NiSi2Zr (Cmcm, orthorhombic), (100) slab, 9.2 Å film | HSE06 | work function: 4.34 eV
β-Mn-type Al2CMo3 | OFR2 (remark: doubtful: it includes the strain energy of another functional's geometry) | energy of formation: -0.22 eV per atom
lutetium fluoride (Pm-3m, cubic), neutral F interstitial, 32-atom cell, Lu-rich | r²SCAN | defect formation energy: 6.10 eV
Fe5NiPdPt (Pmm2, orthorhombic), neutral Ni vacancy, 32-atom cell, from the pure elements | r²SCAN | defect formation energy: 1.69 eV
Ni7RhAl8 (Cmmm), middle pair | HSE06 (remark: doubtful: it includes the strain energy of another functional's geometry) | interaction energy of the pair (negative for attraction): 0.026 eV
Ag3GeSi2Y3 (P-62m, hexagonal), (10-10) slab, 6.0 Å film | vdW-DF (remark: doubtful: it includes the strain energy of another functional's geometry) | surface energy: 1.44 J/m²
antiperovskite rubidium auride oxide (Pm-3m, cubic), neutral O vacancy, 40-atom cell | r2SCAN+D3(BJ) | theoretical gap between filled and empty levels: 0.000 eV
Fr2H2Pt (I4/mmm, tetragonal), (100) slab, 4.4 Å film | r2SCAN+SOC (remark: doubtful: it includes the strain energy of another functional's geometry) | surface energy: 0.31 J/m²
HfInPtRh (I-4m2, tetragonal) | HSEsol+SOC | theoretical band gap: 0.00 eV
GaIr2W (P4/mmm, tetragonal) | r²SCAN | density of states within about 0.2 eV of the Fermi level: 0.338 states/eV per atom | mean Fermi velocity: 6.997 10⁵ m/s
CdMgTe3Zn (Cm, monoclinic), (010) slab, 8.9 Å film | PBEsol | ionization potential: 5.46 eV
monoclinic scandium oxyfluoride (P21/c, monoclinic), (010) slab, 5.1 Å film | PET-OMat-S (machine-learned potential) | surface energy: 1.80 J/m²
trinickel silicide (I4/mmm, tetragonal), (100) slab, 3.5 Å film | MACE-MPA-0 (machine-learned potential) | surface energy: 2.21 J/m²
O8TiV2W (Cmmm, orthorhombic), Nb atom occupying a vanadium lattice site, 1 in 4 | r²SCAN | lattice constant a: 6.560 Å | lattice constant b: 6.648 Å | lattice constant c: 5.933 Å | mean distance from the doped site to its 6 nearest neighbours: 1.992 Å | change in volume per atom: 2.885 %
HLiO7SrTa2 (Ama2, orthorhombic), Ru atom occupying a Ta lattice site (6-fold site), 12.5% Ru | HISS (remark: doubtful: differences from other cells or methods may come from unequal k-meshes, smearings or other settings) | largest spin moment on one atom: 1.844 μB
Cu3P2Y (P-3m1, trigonal), Zn atom occupying a Cu lattice site (7-fold site), 3.7% Zn | PBEsol | density of states within about 0.4 eV of the Fermi level: 0.152 states/eV per atom